Simulation summary

SrFeBi$_2$O$_6$ in R3, +3% uniaxial strain along [0001], other dimensions held / B1WC (remark: doubtful: the step to a band edge, which was taken from another method's bands, may not hold here) / calculated E$_g$: 0.51 eV
Sr2Ta2O7 in Cmc21, +3% biaxial strain in the (001) plane / HSE06 / calculated E$_g$: 4.23 eV [measured: unstrained Sr2Ta2O7 (Cmcm): band gap = 4.6 eV (powder)]
silver manganese fluoride AgMnF3 in Pm-3m, in the AgZnF3 lattice / HSE06 / calculated E$_g$: 0.00 eV
Ca$_3$Ga$_4$Si$_2$ in C2/m, +2% uniaxial strain along [100], other dimensions held / LDA / calculated E$_g$: 0.00 eV
CsScS$_2$ in P6$_3$/mmc / DD-PBE0 / calculated E$_g$: 2.96 eV
Ta$_4$VPd in Amm2, +3% uniaxial strain along [100], other dimensions held / r²SCAN / calculated E$_g$: 0.00 eV
ordered Cd$_{0.75}$Zn$_{0.25}$Se$_{0.75}$Te$_{0.25}$ in Pmm2 / MN12-SX / calculated E$_g$: 1.36 eV
KFe$_2$S$_2$ in I4/mmm / HSE06 / calculated E$_g$: 0.00 eV